Calculated properties

DFT-PBEsol run on Sn13C (I-4m2) finished: density of states N(E) averaged over approximately EF ± 0.4 eV = 0.219 states/eV per atom
PET-MAD-S 1.6 (machine-learned potential) run on Ti5In (Cmmm) finished: formation energy per atom = -0.12 eV/atom
r²SCAN+rVV10 run on Pb6SSeTe4 (Cm), -1% biaxial strain in the (100) plane finished: strain energy = 2.389 meV atom⁻¹, mean in-plane normal stress in the tension-positive convention = -1.267 GPa
DFT-r2SCAN run on CdNb2O6 (C2/m) (remark: doubtful: two programs disagree under PBEsol) finished: shortest Cd–neighbor distance in the first coordination shell = 2.246 Å